compound	system	method	remark	result
a-SiO2 (4.1 OH/nm²)	reaction O-H* + RuO4 → O-RuO3(OH)* at a full inhibitor layer of CF3COOH (bound by CF3COOH + OH* → C2O2F3* + H2O; 3.4 per nm²), 1.45 nm² of surface per supercell	r2SCAN+rVV10	one patch of a glass that a learned potential made; the slab has a lower form	shorter reacting H-O distance at the transition state 1.06 Å; longer of the two H-O distances involved in the reaction at the transition state 1.41 Å; reacting Ru···O separation at the transition state 2.38 Å
a-Si3N4 with an areal density of 4.3 per nm² for NH2 and 4.3 per nm² for NH	reaction N-H* + Hf(OtBu)4 → N-Hf(OtBu)3* + tBuOH (Hf(OtBu)4 = tetrakis(tert-butoxo)hafnium) at a full inhibitor layer of acetylacetone (enol) (bound by Hacac + NH2* → C5H7O2* + NH3; 3.4 per nm²), less one molecule per cell,, 1.16 nm² of surface per supercell	r2SCAN+rVV10	one patch of a glass that a learned potential made; the slab has a lower form	reacting H···O separation at the transition state 1.06 Å; reacting Hf···N separation at the transition state 2.92 Å; reacting N···H separation at the transition state 1.59 Å; reacting Hf···O separation at the transition state 2.17 Å